DFT results

transition-state theory on optB88-vdW//r2SCAN+rVV10 (no better than guessing on published processes) predicts that the initial uptake of tricarbonyl(trimethylenemethane)ruthenium after the inhibitor (dimethylamino)trimethylsilane (100 Pa; a layer with a one-molecule gap in each cell wherever it stays) on model Cu native oxide (Cu2O(100), [μ-OH] = 5.6 nm⁻²) vs. a-SiO2 ([OH] = 4.1 nm⁻²) (precursor supplied at 10 Pa) (remark: r2SCAN+rVV10 missed its lab check on sticking probabilities; first steps on ideal surfaces, not a film's selectivity; one patch of a glass that a learned potential made; the limits are for a further step that takes 1 s or no time; the reference surface relaxed to a lower form; the slab has a lower form; this approach missed its lab check on selectivity; uptake on SiO2 is rough; uptake on oxidised Cu may be too low) has a lower limit of log10 of the uptake rate on oxidised Cu over that on SiO2 (150 °C) of -1.8, a lower limit of log10 of the uptake rate on oxidised Cu over that on SiO2 (250 °C) of -3.3, a upper limit of log10 of the uptake rate on oxidised Cu over that on SiO2 (150 °C) of 4.8 and a upper limit of log10 of the uptake rate on oxidised Cu over that on SiO2 (250 °C) of 6.0.
transition-state theory on r2SCAN+rVV10 gives the reaction Hf(OtBu)4 → Hf(OtBu)3* + OtBu* (Hf(OtBu)4 = tetrakis(tert-butoxo)hafnium) at a full inhibitor layer of 3-hexyne (bound by hexyne → C6H9* + ½ H2; 3.2 per nm²) on clean Ru(0001) (cell footprint 1.57 nm², gas pressure set to 10 Pa) (remark: not checked against measurements; from a constrained structure, not a true saddle; the inhibitors move aside, over an unknown barrier; with estimated vibrations) a log10 of the prefactor of the reaction from the adsorbed state in s⁻¹ (250 °C) of 11.8 and a log10 of the rate constant of the reaction from the adsorbed state in s⁻¹ (250 °C) of -37.9.
DFT-PBEsol predicts that wurtzite-phase Al0.67Sc0.33N in which phosphorus occupies 8.33% of the anion positions (fully relaxed, one Al32Sc16P4N44 SQS, uniform switching through the layered hexagonal (P6_3/mmc) structure) (remark: not checked against measurements) has a switching barrier of 146.8 meV per formula unit, an energy of the reversed state relative to the start, with the dopants left in place of 9.3 meV per formula unit and a spontaneous polarization (half the charge switched along c) of 103.8 μC/cm².
hybrid DFT (HSE06) predicts that Se-substitutional N in freestanding ML 1T-SnSe2 (remark: such values missed their lab check) has a transition level above valence band (+1/0) of 0.89 eV, a transition level below conduction band (+1/0) of 0.63 eV, a transition level relative to the vacuum level (+1/0) of -5.69 eV, a transition level above valence band (0/-1) of 1.00 eV, a transition level below conduction band (0/-1) of 0.52 eV and a transition level relative to the vacuum level (0/-1) of -5.58 eV.
ωB97M-V//ωB97X-D3(BJ) gives gaseous Ir(py) (name: (pyridine)iridium) (remark: not checked against measurements) an adiabatic ionization energy of 6.37 eV.
B3LYP-D4/C-PCM predicts that the first transition state in the aqueous cleavage of the Ge-O bond of Ge(OH)3-OGeH3 (a cluster model of GeO2) by H3PO4 (3 further explicit waters, etchant at 1 mol/L, associative path; at this point: Ge-O forms) has a Ge-O distance (bond to the leaving group) of 1.792 Å, a magnitude of the imaginary frequency of 86 cm-1, a Ge-O distance (forming bond) of 2.453 Å and an angle between the forming bond and the bond to the leaving group of 82 degrees.
RPBE//rev-vdW-DF2 predicts that AlH(CH3)Cl surface species on a RuAl(100) slab with aluminum termination (remark: the same calculation in rev-vdW-DF2 missed its lab check on binding energies) has a harmonic free energy of adsorption at 10 Pa (200 °C) of -0.21 eV, a harmonic free energy of adsorption at 10 Pa (300 °C) of 0.08 eV and a harmonic free energy of adsorption at 10 Pa (400 °C) of 0.35 eV.
HSE06-D3(BJ)//r2SCAN+rVV10 gives the reaction [C6H6N]* + Mo(C6H6)2 → [C6H6N]Mo(C6H6)* + C6H6 at a full inhibitor layer of aniline (bound by aniline + OH* → C6H6N* + H2O; 4.5 per nm²) on a-Al2O3 (7.2 OH/nm²) (lateral cell area: 1.11 nm²) (remark: not checked against measurements; a higher saddle may lie on the way; from a constrained structure, not a true saddle; one patch of a glass that a learned potential made; the slab has a lower form) an activation barrier (from the adsorbed state) of 5.65 eV.
DFT (r2SCAN) predicts that fcc Ir(111) / ≈10 Å melt-quenched a-Ta3SiN2 / fcc Ir(111) (lowest-E of 3 small samples, bottom → top, close-packed rows ∥, leads aligned) (remark: this method missed its lab check; a learned potential made the glass) has a rigid work of separation (at the weakest rigid cut) of 3.91 J/m², a relaxed work of separation (at the weakest rigid cut) of 3.71 J/m², a rigid work of separation (between the lower Ir and the Ta3SiN2) of 5.66 J/m² and a rigid work of separation (between the Ta3SiN2 and the upper Ir) of 6.17 J/m².
RPBE//rev-vdW-DF2 gives the dissociation of adsorbed CH3NC(CH3)O into adsorbed CH3C(O)NCH2 and H on Rh(111) an activation barrier from the adsorbed reactant of 0.93 eV.
r2SCAN + spin-orbit coupling predicts that W3NiB3 (space group Cmcm) (r2SCAN structure, axes a < b < c) has a ballistic conductance per area (across the (111) plane) of 0.464 ×10¹⁵ S/m².
PBEsol on HSE06 geometries predicts that Al on Hf's site next to a vacancy of O in monoclinic HfO2 (space group P21/c) (charge 0, spin 1/2, on the O site with 3 Hf at a mean 2.08 Å, about C1 symmetry, nucleus: O with 3 Hf at 2.05 to 2.13 Å, 4.51 Å from the atom with the most spin) has an isotropic ¹⁷O hyperfine coupling a of -11.8 MHz, an axial ¹⁷O hyperfine coupling b (A∥ = a + 2b) of -3.97 MHz, a quadrupole coupling eQVzz/h of ¹⁷O of 1.72 MHz and a net spin on the atom (in its Voronoi cell) of 0.056 electrons.